Computed values

TASK gives an O vacancy with added N near the interface of orthorhombic Hf0.5Zr0.5O2(100) on amorphous Al2O3 (0.0 Å deep in a-Al2O3, measured from interface 1) (remark: one site in one model; a metastable level in HSE06; the glass itself may hold the carrier; includes a wider rearrangement of the stack; the same calculation in HSE06 missed its lab check) a defect charge transition energy (+4/+3) above the valence band edge of orthorhombic Hf0.5Zr0.5O2 of 0.71 eV.